Computed values

gaseous Sn(NEtMe)4⁻, doublet, anion of: tetrakis(ethylmethylamido)tin
functional: ωB97X-D3(BJ)
shortest Sn-N distance (center to ligand): 2.069 Å
longest Sn-N distance (center to ligand): 2.179 Å
smallest N-Sn-N angle: 90 degrees
largest N-Sn-N angle: 170 degrees

gaseous [Sn(NEtMe)2]2
functional: PBE0-D3(BJ)
shortest Sn-N distance (centre to ligand): 2.068 Å
longest Sn-N distance (centre to ligand): 2.286 Å
intrinsic atomic orbital charge on the central Sn: 0.64 e
Bader charge on the central Sn: 1.16 e
distance between the two central atoms: 3.449 Å